Calculated properties

hexagonal close-packed Lu, -2.25% uniaxial deformation along [0001] by PET-OMAD-S (machine-learned potential) -> lowest zone-center optical phonon frequency (negative if imaginary) 68.14 cm⁻¹
tetragonal Al$_{2}$GaInN$_{4}$ (space group P-42m) by PBEsol -> lowest zone-center optical phonon frequency (negative if imaginary) 150.4 cm⁻¹
IrNiSi2 (space group P4mm) by PBE -> lowest zone-center optical phonon frequency (negative if imaginary) 128.9 cm⁻¹
rhombohedral GaInAsBi (space group R3m) by PBE -> lowest zone-center optical phonon frequency (negative if imaginary) 35.07 cm⁻¹
monoclinic Bi$_4$PO$_4$I (space group C2/m) by SevenNet-l3i5 (machine-learned potential) -> lowest zone-center optical phonon frequency (negative if imaginary) 25.36 cm⁻¹
zincblende HgSe (space group F$\bar{4}$3m), +2.4% isotropic strain within the (111) plane by MACE-MPA-0 (machine-learned potential) -> lowest zone-center optical phonon frequency (negative if imaginary) 92.79 cm⁻¹
trigonal CdZn$_2$SSe$_2$ (space group P3m1) by r2SCAN -> lowest zone-center optical phonon frequency (negative if imaginary) 42.02 cm⁻¹, average high-frequency dielectric constant 6.126, n$_∞$ (orientational average) 2.475
rhombohedral ScSbSe$_2$Te (space group R3m) by optB88-vdW -> lowest zone-center optical phonon frequency (negative if imaginary) 51.05 cm⁻¹
trigonal Au$_2$PtSnO$_4$ (space group P$\bar{3}$m1) by MACE-MPA-0 (machine-learned potential) -> lowest zone-center optical phonon frequency (negative if imaginary) 31.07 cm⁻¹
fluorite-type CoSi$_2$, ε$_{biax}$ = -2.25% in the (110) plane, all other strains zero by GFN1-xTB (tight binding) -> lowest zone-center optical phonon frequency (negative if imaginary) 344.0 cm⁻¹
LiCuAl2 (space group Fm-3m) by PBEsol -> lowest zone-center optical phonon frequency (negative if imaginary) 187.7 cm⁻¹
rocksalt BaS, ε = +2% along [001], all other strain components zero by PBEsol -> lowest zone-center optical phonon frequency (negative if imaginary) 119.7 cm⁻¹, average high-frequency dielectric constant 4.948 [observed: unstrained BaS (rock-salt, Fm-3m): electronic permittivity = 4.64]
L12 AlFe$_3$ by MACE-MPA-0 (machine-learned potential) -> lowest zone-center optical phonon frequency (negative if imaginary) 176.4 cm⁻¹
RuAl2 (space group I4/mmm), at 10 GPa by PBE -> lowest zone-center optical phonon frequency (negative if imaginary) 278.0 cm⁻¹
monoclinic GeSiS$_2$Se$_2$ (space group C2), -0.5% uniaxial deformation along [001] by LDA -> lowest zone-center optical phonon frequency (negative if imaginary) 57.15 cm⁻¹, average high-frequency dielectric constant 7.236, n$_∞$ (orientational average) 2.690
YTaC2 (space group R-3m) by PET-MAD-S 1.6 (machine-learned potential) -> lowest zone-center optical phonon frequency (negative if imaginary) 100.2 cm⁻¹
SiGe (space group P-3m1), on the lattice of SiSn by GFN1-xTB (tight binding) -> lowest zone-center optical phonon frequency (negative if imaginary) 79.07 cm⁻¹
tetragonal ordered ZnSe$_{0.5}$Te$_{0.5}$ (space group P$\bar{4}$m2) by PBEsol -> lowest zone-center optical phonon frequency (negative if imaginary) 59.21 cm⁻¹
Ga2PAs (space group R3m), on the lattice of In2PAs by PBEsol -> lowest zone-center optical phonon frequency (negative if imaginary) 73.96 cm⁻¹
hexagonal ordered AlSe$_{0.5}$S$_{0.5}$ (space group P$\bar{6}$m2) by PBE+D3 -> lowest zone-center optical phonon frequency (negative if imaginary) 23.89 cm⁻¹
trigonal InBN$_2$ (space group P3m1) by PBEsol -> lowest zone-center optical phonon frequency (negative if imaginary) 175.2 cm⁻¹
tetragonal HfSiS (space group P4/nmm), cell parameters taken from HfSiSe by PBE+D3(BJ) -> lowest zone-center optical phonon frequency (negative if imaginary) 93.63 cm⁻¹
LiCaGa2 (space group F-43m) by PET-MAD-S 1.6 (machine-learned potential) -> lowest zone-center optical phonon frequency (negative if imaginary) 121.2 cm⁻¹
2H-WSe2 (space group P63/mmc) by rVV10 -> lowest zone-center optical phonon frequency (negative if imaginary) 20.95 cm⁻¹